First-principles data

PET-OMat corrected by r2SCAN, by classical dynamics run on Dy3Na7Cl16 (P-1), element: Na, temperature: 600, vacancies: 2 finished: log10 of the Na tracer diffusion coefficient (or its upper bound) at 600 K with 2% Na vacancies, from MD with a DFT-corrected potential = -5.27 cm²/s, base-10 logarithm of the sodium ion conductivity (or its upper limit) at 600 K with 2% vacancies on the sodium sublattice from molecular dynamics using a DFT-corrected interatomic potential = -0.47 S/cm, Na diffusion activation energy Ea (2% of Na sites vacant, MD with a DFT-corrected MLIP) = 0.45 eV
PET-OMat corrected by r2SCAN+rVV10, by classical dynamics run on Dy7CaNa17Cl40 (P1), element: Na, temperature: 600, vacancies: 2 finished: log10 of the Na tracer diffusion coefficient (or its upper bound) at 600 K with 2% Na vacancies, from MD with a DFT-corrected potential = -5.63 cm²/s, logarithm of the sodium ion conductivity (or its upper limit) at 600 K with 2% vacancies on the sodium sublattice = -0.88 log₁₀ of S/cm, Na diffusion activation energy Ea (2% of Na sites vacant, MD with a DFT-corrected MLIP) = 0.35 eV
PET-OMat corrected by r2SCAN, by classical dynamics run on NaErCdF6 (P3), element: Na, temperature: 600, vacancies: 2 (remark: perhaps an upper limit) finished: log10 of the Na tracer diffusion coefficient (or its upper bound) at 600 K with 2% Na vacancies, from MD with a DFT-corrected potential = -5.97 cm²/s